First-principles data

crystal & space group & system & functional & remark & result \\
\hline
amorphous Ga-Zn oxide (Ga:Zn = 1:2) & - & O atom (bonded to 1 Ga and 3 Zn; 3.10 Å from the defect) at an O vacancy holding one H (charge +1; as H on metal; the missing O was bonded to 1 Ga and 3 Zn; nearest metals Ga at 1.9 Å, Zn at 2.0 Å, Zn at 2.5 Å, Zn at 2.6 Å and Zn at 3.5 Å) & r²SCAN & such values missed their lab check; a learned potential made the glass & electric quadrupole coupling constant C_Q of the O-17 nucleus -2.89 MHz; electric-field-gradient (EFG) asymmetry η 0.57 \\
In DB (neighbors: 2 P, 1 O) near the Al$_2$O$_3$/InP(001) interface (In-terminated InP) & - & 0.5 Å into the InP from interface 1, the upper cation-terminated (001) face of InP against Al2O3, total charge 0, reaction: In-H → bare In + H on a nearby anion & HISS + transition-state theory with a kT/h prefactor & one path at one site in one model; not checked against measurements & log10(k$_f$/s⁻¹) with zero-point energy correction at 125 °C -0.8; log10(k$_f$/s⁻¹) with zero-point energy correction at 400 °C 5.0; log10 k$_r$ (s⁻¹, ZPE-corrected, T = 125 °C) 7.5; log10 k$_r$ (s⁻¹, ZPE-corrected, T = 400 °C) 9.9 \\
gas-phase protolysis MoCp2Cl2 + CH3OH → Mo(CH3O)Cp2Cl + HCl & - & - & PW6B95-D3(BJ)//ωB97X-D3(BJ) & the same calculation in ωB97M-V missed its lab check on activation energies & enthalpic barrier at 298 K from infinitely separated reactants along the singlet reaction path 89.3 kJ/mol \\
intermediate in the aqueous cleavage of the Si-Si bond of SiHF2-SiH3 (a cluster model of silicon) by water (helped by H3PO4) & - & 3 further explicit waters, etchant at 1 mol/L, associative path; at this point: adduct & ωB97M-V/SMD//B3LYP-D4 & - & WBI(Si–Si_leaving) 0.92; intrinsic atomic orbital partial charge on the central silicon atom 1.31 e; IAO charge on the leaving Si 0.28 e; Wiberg index of the Si–O bond just formed 0.65 \\
alpha-Al$_2$O$_3$ & R$\bar{3}$c & calcium atom occupying an aluminum lattice site (CaAl), charge +2, spin 3/2, about C3 symmetry, nucleus: Al with 6 O at 1.85 to 1.97 Å, 1.88 Å from the atom with the most spin, mean of 3 alike & PBEsol on HSE06 geometries & the ground state is unsure; the isotropic part lacks core polarization & isotropic ²⁷Al HFCC -3.17 MHz; b(²⁷Al) = (A$_∥$ − A$_{iso}$)/2 0.21 MHz \\
gaseous CrO2I2 & - & name: diiododioxochromium & G0W0@ωB97X-D3(BJ)//ωB97X-D3(BJ) & not checked against measurements & binding energy of occupied level 13, counted from the highest, with levels of like energy grouped 29.3 eV \\
gaseous RhH(acac)(SH) & - & acac: acetylacetonate & r2SCAN-D4//ωB97X-D3(BJ) & - & ΔE(singlet → triplet) 33.3 kJ/mol \\
monoclinic ZrO$_2$ & P2$_1$/c & aluminum–gallium defect pair (AlZr–GaZr), charge -1, spin 1/2, about C1 symmetry, nucleus: Ga with 4 O at 1.91 to 1.93 Å, part of the defect, 2.69 Å from the atom with the most spin & HSE & this charge is never the stable one & e²qQ/h for ⁶⁹Ga 33.7 MHz; EFG asymmetry (V$_{xx}$ − V$_{yy}$)/V$_{zz}$ 0.40; Voronoi atomic spin population ρ -0.003 electrons; s-projected spin magnetization within the atom's PAW sphere -0.002 electrons; local p-channel spin population (PAW-sphere projection) -0.004 electrons \\